Calculated properties

Task: estimate the RPBE result for F hopping along the Rh/TiN coincidence interface (Rh(111) ∥ TiN(111), Ti-terminated) (matched at 16:13 surface cells, rotated by 13.9°, TiN strained by -0.4% and -0.4%) (remark: the same calculation in r2SCAN missed its lab check; an idealized interface).
Answer: migration energy of the F–vacancy pair on Rh sites along [-101] 2.15 eV, migration energy of the F–vacancy pair on Rh sites along [1-21] 2.15 eV, Em(F_i) along [-101] 1.69 eV and Em(F_i) along [1-21] 1.69 eV